Computed values

TlCdAs (R-3m) by r2SCAN => density 7.77 g/cm³, energy above competing phases -3 meV/atom, cohesive energy 2.14 eV/atom, states at Fermi level 0.11 per eV per atom
Nb$_{5}$Si$_{2}$ (P4/mbm) by r2SCAN => density 7.39 g/cm³, energy above competing phases 57 meV/atom, cohesive energy 6.43 eV/atom, states at Fermi level 0.56 per eV per atom
Ga$_{5}$Ca$_{4}$As (Amm2) by r2SCAN => density 4.06 g/cm³, energy above competing phases 112 meV/atom, cohesive energy 3.22 eV/atom, states at Fermi level 0.35 per eV per atom
TiY$_{4}$F$_{16}$ (P-1) by r²SCAN+rVV10 => density 4.16 g/cm³, cohesive energy 6.03 eV/atom
GaInZn$_{3}$N$_{4}$ (P1) by r2SCAN => density 6.08 g/cm³, energy above competing phases 46 meV/atom, cohesive energy 3.34 eV/atom
RhTlO$_{3}$ (Cmcm) by r2SCAN => density 10.15 g/cm³, energy above competing phases 69 meV/atom, cohesive energy 4.02 eV/atom, states at Fermi level 0.08 per eV per atom
Pt$_{3}$C (R-3m) by r2SCAN => density 18.69 g/cm³, energy above competing phases 174 meV/atom, cohesive energy 5.99 eV/atom, states at Fermi level 0.48 per eV per atom
ScAuGeO$_{5}$ (P-1) by r2SCAN => density 6.17 g/cm³, energy above competing phases 63 meV/atom, cohesive energy 5.08 eV/atom